## Mo(cyclo-CCHCHCHCHCH)(C$_{6}$H$_{6}$)* → Mo(C$_{6}$H$_{6}$)* + cyclo-CCHCHCHCHCH* on Mo(321)
RPBE//rev-vdW-DF2 results
remark: this method puts whole depositions too far uphill
ΔE$_{rxn}$ (species adsorbed separately): 0.08 eV

## scission of surface-bound Si(CH$_{3}$)(OH) into surface-bound CH$_{3}$ and SiOH on Ru(0001)
rev-vdW-DF2 results
remark: not checked against measurements
ΔE$_{rxn}$ (species adsorbed separately): -0.30 eV